DFT results

We ran DFT (r2SCAN) on a (100) film of InGaN2 (about 8 Å thick ({11-20} on the underlying hexagonal axes), with Al for the outermost In) and found that its ionization potential is 5.7 eV.

When a free-standing 2D crystal of Ca2SCl2 (R-3m) (1 layer) is calculated with r2SCAN+D3(BJ), the ionization potential is 7.4 eV.

When RbSrCl2Br (100) (P4/mbm) (3.8 Å film) is calculated with sX-LDA, the ionization potential is 7.1 eV.

We ran HISS on the (11-20) surface of HgZn3Se4 (P3m1) (6.1 Å film) and found that its ionization potential is 6.6 eV.